formula & space group & theory & result \\
\hline
AgCuOS & P21/m & r2SCAN & C11 193 GPa; C12 82.3 GPa; C13 55.6 GPa; C22 123 GPa; C23 44.2 GPa; C33 90.3 GPa \\
K$_{3}$TeO$_{4}$F & P$\bar{4}$3m, cubic & r2SCAN with spin–orbit coupling & r2SCAN gap with SOC 3.68 eV \\